Simulation summary

DFT (r2SCAN) gives Ni4NpSi [No. 65] a density of 10.32 g/cm³, a cohesive energy of 5.10 eV/atom and a states at Fermi level of 0.681 per eV per atom.